Formula, System, Functional, Remark, Energy of desorption [eV]
otherwise H-covered 4H-SiC(0001) with bilayer steps, "reaction SiH3* → SiH3(g) (desorption of a radical) at a surface C atom at a step's edge, a neighbouring C bears H, 2.62 nm² cell", r2SCAN+rVV10, not checked against measurements, 3.32